Computed values

2D heterostructure HgI$_{2}$/WSe$_{2}$ by HSE06 with r2SCAN's spin-orbit shift => calculated bandgap of WSe$_{2}$ 1.72 eV, calculated bandgap of HgI$_{2}$ 2.56 eV